1. slab model of the orthorhombic Pca21 Hf0.5Zr0.5O2 (100) surface (free-standing, 6 cation layers), polar axis c, Hf and Zr in alternate planes, 1×2 cell, bare, doped with 2 In for Hf and 1 O vacancy per 51 Å² cell, dopants in the second cation layer at the face with the lower vacuum level before doping: r2SCAN+rVV10 (remark: not checked against measurements) In incorporation energy per In (bixbyite In2O3 in, monoclinic HfO2 out) 0.705 eV per In, doping-induced shift in the vacuum-level offset (high-E_vac side minus low-E_vac side, as assigned before doping) -0.19 eV
2. unsupported ultrathin film of alpha-phase Al2O3 (corundum, R-3c) consisting of 7 cation layers parallel to (0001), indexed on a 4.8 × 4.8 × 13.0 Å cell, 2×2 cell, bare, doped with 1 In for Al per 78 Å² cell, dopants in the outermost cation layer: LDA on r2SCAN+rVV10 geometries (remark: not checked against measurements) solution energy (taking up bixbyite In2O3 and giving off corundum) 0.545 eV per In, doping-induced change in the vacuum level difference (dopant-side surface minus opposite surface) -0.44 eV